First-principles data

When LuSiO (R-3m) is calculated with SevenNet-0 (machine-learned potential), the shear modulus (Hill average) is 49.13 GPa, the Young's modulus (Hill average) is 131.2 GPa, the elastic constant C11 is 184.0 GPa, the elastic constant C12 is 104.5 GPa, the elastic constant C13 is 102.5 GPa and the elastic constant C33 is 212.4 GPa.
When YbI2 (Pnnm) is calculated with DFT-PBEsol (remark: 4f levels left out), the shear modulus (Hill average) is 10.09 GPa, the Young's modulus (Hill average) is 26.02 GPa, the Poisson's ratio (Hill average) is 0.289, the longitudinal speed of sound in a polycrystal is 2.360 km/s and the transverse speed of sound in a polycrystal is 1.285 km/s.
When SbNO (I212121) is calculated with DFT (LDA), the shear modulus (Hill average) is 8.62 GPa, the Young's modulus (Hill average) is 22.85 GPa, the Poisson's ratio (Hill average) is 0.326, the longitudinal speed of sound in a polycrystal is 2.769 km/s, the transverse speed of sound in a polycrystal is 1.407 km/s and the elastic Debye temperature is 175.0 K.
We ran MACE-MPA-0 (machine-learned potential) on Zn6Fe (Fm-3m) and found that its shear modulus (Hill average) is 39.54 GPa, its Young's modulus (Hill average) is 103.4 GPa, its elastic constant C11 is 120.4 GPa, its elastic constant C12 is 74.49 GPa, its elastic constant C44 is 56.87 GPa and its Poisson's ratio (Hill average) is 0.308.
We ran MACE-MPA-0 (machine-learned potential) on ReRb2CsO4 (I-42m) and found that its shear modulus (Hill average) is 9.41 GPa, its Young's modulus (Hill average) is 25.69 GPa, its elastic constant C11 is 67.44 GPa, its elastic constant C12 is 30.90 GPa, its elastic constant C13 is 19.99 GPa and its elastic constant C33 is 32.96 GPa.
We ran PET-MAD-S 1.6 (machine-learned potential) on Li5HCl4 (I4/mmm) and found that its shear modulus (Hill average) is 22.60 GPa, its Young's modulus (Hill average) is 54.98 GPa, its elastic constant C11 is 69.39 GPa, its elastic constant C12 is 13.33 GPa, its elastic constant C13 is 19.37 GPa and its elastic constant C33 is 49.89 GPa.
We ran SevenNet-0+D3(BJ) (machine-learned potential) on La2Y3ScSe9 (P3m1) and found that its shear modulus (Hill average) is 14.18 GPa, its Young's modulus (Hill average) is 39.02 GPa, its elastic constant C11 is 84.51 GPa, its elastic constant C12 is 62.09 GPa, its elastic constant C13 is 52.54 GPa and its elastic constant C33 is 46.55 GPa.
We ran MACE-MPA-0 (machine-learned potential) on Pd5Zn3 (Cmmm) and found that its shear modulus (Hill average) is 48.58 GPa, its Young's modulus (Hill average) is 130.3 GPa, its Poisson's ratio (Hill average) is 0.341, its longitudinal speed of sound in a polycrystal is 4.441 km/s, its transverse speed of sound in a polycrystal is 2.183 km/s and its elastic Debye temperature is 297.1 K.
When NbAl3 (Pm-3m) is calculated with MACE-MPA-0 (machine-learned potential), the shear modulus (Hill average) is 33.94 GPa, the Young's modulus (Hill average) is 92.60 GPa, the elastic constant C11 is 134.4 GPa, the elastic constant C12 is 103.1 GPa, the elastic constant C44 is 56.62 GPa and the Poisson's ratio (Hill average) is 0.364.
When SnAg2CaSSe3 (P1) is calculated with MACE-MPA-0 (machine-learned potential), the shear modulus (Hill average) is 8.98 GPa, the Young's modulus (Hill average) is 23.91 GPa, the Poisson's ratio (Hill average) is 0.331, the longitudinal speed of sound in a polycrystal is 2.668 km/s, the transverse speed of sound in a polycrystal is 1.342 km/s and the elastic Debye temperature is 149.8 K.
We ran PET-OMAD-S (machine-learned potential) on Ga3In3PSb5 (Pmm2) and found that its shear modulus (Hill average) is 23.64 GPa, its Young's modulus (Hill average) is 62.34 GPa, its Poisson's ratio (Hill average) is 0.319, its longitudinal speed of sound in a polycrystal is 3.571 km/s, its transverse speed of sound in a polycrystal is 1.842 km/s and its elastic Debye temperature is 213.7 K.
We ran DFT-PBEsol on ordered Hg0.6Zn0.4S (I-4m2) and found that its shear modulus (Hill average) is 21.40 GPa, its Young's modulus (Hill average) is 58.04 GPa, its elastic constant C11 is 101.2 GPa, its elastic constant C12 is 39.43 GPa and its elastic constant C13 is 59.56 GPa.
When Ga2Y2ScN5 (Imm2) is calculated with PET-OMAD-S (machine-learned potential), the shear modulus (Hill average) is 37.63 GPa, the Young's modulus (Hill average) is 103.5 GPa, the Poisson's ratio (Hill average) is 0.375, the longitudinal speed of sound in a polycrystal is 6.128 km/s, the transverse speed of sound in a polycrystal is 2.743 km/s and the elastic Debye temperature is 379.1 K.
When Pb3CdSSe3 (Cm) is calculated with DFT-PBEsol, the shear modulus (Hill average) is 23.80 GPa, the Young's modulus (Hill average) is 62.70 GPa, the Poisson's ratio (Hill average) is 0.317, the longitudinal speed of sound in a polycrystal is 3.341 km/s and the transverse speed of sound in a polycrystal is 1.728 km/s.
When Pb2GeHgTe4 (Cmmm) is calculated with PET-MAD-S 1.6 (machine-learned potential), the shear modulus (Hill average) is 15.35 GPa, the Young's modulus (Hill average) is 40.82 GPa, the Poisson's ratio (Hill average) is 0.329, the longitudinal speed of sound in a polycrystal is 2.779 km/s, the transverse speed of sound in a polycrystal is 1.402 km/s and the elastic Debye temperature is 147.7 K.
When B3AlNP3 (Amm2) is calculated with SevenNet-0 (machine-learned potential), the shear modulus (Hill average) is 49.94 GPa, the Young's modulus (Hill average) is 134.1 GPa, the Poisson's ratio (Hill average) is 0.342, the Vickers hardness (empirical estimate) is 7.542 GPa, the longitudinal speed of sound in a polycrystal is 8.308 km/s and the transverse speed of sound in a polycrystal is 4.067 km/s.
We ran PET-OMat-S (machine-learned potential) on CoRu9 (P-6m2) and found that its shear modulus (Hill average) is 166.9 GPa, its Young's modulus (Hill average) is 417.0 GPa, its elastic constant C11 is 509.6 GPa, its elastic constant C12 is 159.1 GPa, its elastic constant C13 is 150.4 GPa and its elastic constant C33 is 553.2 GPa.
We ran PET-OMat-S+D3(BJ) (machine-learned potential) on Sc4In3N7 (I4mm) and found that its shear modulus (Hill average) is 121.9 GPa, its Young's modulus (Hill average) is 300.4 GPa, its elastic constant C11 is 373.4 GPa, its elastic constant C12 is 76.01 GPa, its elastic constant C13 is 119.6 GPa and its elastic constant C33 is 308.4 GPa.
When CoPt2Nb (P4/mmm) is calculated with SevenNet-0 (machine-learned potential), the shear modulus (Hill average) is 69.23 GPa, the Young's modulus (Hill average) is 190.3 GPa, the elastic constant C11 is 301.5 GPa, the elastic constant C12 is 197.1 GPa, the elastic constant C13 is 231.4 GPa and the elastic constant C33 is 394.8 GPa.
When TaMnIr6 (P4/mmm) is calculated with MACE-MPA-0 (machine-learned potential), the shear modulus (Hill average) is 195.7 GPa, the Young's modulus (Hill average) is 490.6 GPa, the elastic constant C11 is 626.4 GPa, the elastic constant C12 is 150.7 GPa, the elastic constant C13 is 226.3 GPa and the elastic constant C33 is 521.7 GPa.
When ordered Hg0.5Zn0.5Se0.5Te0.5 (Pmm2) is calculated with PBEsol+D3(BJ)+U, the shear modulus (Hill average) is 17.69 GPa, the Young's modulus (Hill average) is 48.05 GPa, the Poisson's ratio (Hill average) is 0.358, the longitudinal speed of sound in a polycrystal is 3.306 km/s, the transverse speed of sound in a polycrystal is 1.556 km/s and the elastic Debye temperature is 174.1 K.
We ran MACE-MPA-0 (machine-learned potential) on ScTi2N (R3m) and found that its shear modulus (Hill average) is 64.41 GPa, its Young's modulus (Hill average) is 165.9 GPa, its elastic constant C11 is 263.0 GPa, its elastic constant C12 is 85.63 GPa, its elastic constant C13 is 62.69 GPa and its elastic constant C33 is 233.1 GPa.
When Zr6RuRh (I4/mmm) is calculated with PET-MAD-S 1.6 (machine-learned potential), the shear modulus (Hill average) is 43.54 GPa, the Young's modulus (Hill average) is 113.9 GPa, the elastic constant C11 is 156.4 GPa, the elastic constant C12 is 81.54 GPa, the elastic constant C13 is 76.94 GPa and the elastic constant C33 is 118.5 GPa.
We ran MACE-MPA-0 (machine-learned potential) on ordered Cd0.25Hg0.25Zn0.5S (I-42m) and found that its shear modulus (Hill average) is 22.82 GPa, its Young's modulus (Hill average) is 60.60 GPa, its elastic constant C11 is 74.35 GPa, its elastic constant C12 is 48.90 GPa, its elastic constant C13 is 50.43 GPa and its elastic constant C33 is 80.97 GPa.
We ran PET-OMat-S (machine-learned potential) on TaAg2Al5 (I4/mmm) and found that its shear modulus (Hill average) is 41.75 GPa, its Young's modulus (Hill average) is 109.6 GPa, its elastic constant C11 is 160.9 GPa, its elastic constant C12 is 89.11 GPa, its elastic constant C13 is 70.45 GPa and its elastic constant C33 is 116.3 GPa.
When Ga5Sr5Si (P-6m2) is calculated with PET-MAD-S 1.6 (machine-learned potential), the shear modulus (Hill average) is 23.45 GPa, the Young's modulus (Hill average) is 58.51 GPa, the elastic constant C11 is 63.76 GPa, the elastic constant C12 is 23.49 GPa, the elastic constant C13 is 22.72 GPa and the elastic constant C33 is 85.04 GPa.
When LaFAt2 (R3m) is calculated with rev-vdW-DF2, the shear modulus (Hill average) is 12.86 GPa, the Young's modulus (Hill average) is 33.06 GPa, the elastic constant C11 is 71.09 GPa, the elastic constant C12 is 29.47 GPa and the elastic constant C13 is 8.19 GPa.
We ran DFT-r2SCAN on Ni3Mn3Ga2 (Pmmm) (remark: not the ground state; doubtful) and found that its shear modulus (Hill average) is 67.75 GPa, its Young's modulus (Hill average) is 175.4 GPa, its Poisson's ratio (Hill average) is 0.295, its longitudinal speed of sound in a polycrystal is 5.438 km/s, its transverse speed of sound in a polycrystal is 2.935 km/s and its elastic Debye temperature is 418.3 K.
When Li2S (lithium sulfide) (P6_3/mmc) is calculated with DFT-r2SCAN, the shear modulus (Hill average) is 24.95 GPa, the Young's modulus (Hill average) is 61.83 GPa, the energy relative to the Fm-3m structure is 185.2 meV/atom, the Poisson's ratio (Hill average) is 0.239 and the longitudinal speed of sound in a polycrystal is 6.719 km/s.
When Ni7Fe6Co (P4/mmm) is calculated with MEAM (force field), the shear modulus (Hill average) is 74.55 GPa, the Young's modulus (Hill average) is 196.9 GPa, the elastic constant C11 is 335.5 GPa, the elastic constant C12 is 91.31 GPa, the elastic constant C13 is 116.2 GPa and the elastic constant C33 is 325.8 GPa.
We ran PET-OMat-S (machine-learned potential) on NbSiC2 (P3m1) and found that its shear modulus (Hill average) is 51.57 GPa, its Young's modulus (Hill average) is 141.7 GPa, its elastic constant C11 is 319.3 GPa, its elastic constant C12 is 110.8 GPa, its elastic constant C13 is 116.3 GPa and its elastic constant C33 is 357.4 GPa.
When ReKBr6 (R-3) is calculated with PET-OMat-S (machine-learned potential), the shear modulus (Hill average) is 2.84 GPa, the Young's modulus (Hill average) is 7.57 GPa, the elastic constant C11 is 11.70 GPa, the elastic constant C12 is 5.53 GPa, the elastic constant C13 is 4.88 GPa and the elastic constant C33 is 13.15 GPa.